First-principles data

## CaBeTi2O6 (space group Pmc21)
HSE results
theoretical smallest direct band-gap energy E_g,dir: 4.70 eV

## Co₂AlSi₂ (011̄1) surface (space group P3̄m1), without spin polarization
r²SCAN results
specific surface energy: 1.8 J/m2

## Li₂Zn₃Ge₃O₄N₄ (space group P4̄)
HSE results
theoretical smallest direct band-gap energy E_g,dir: 3.68 eV
volumetric mass density: 5.15 g/cm3
signed distance to the hull of all other phases (positive above): 23 meV per atom

## ordered WTe₀.₅S₁.₅ (space group Cm)
r2SCAN+rVV10 results
volume: 20 Å^3/atom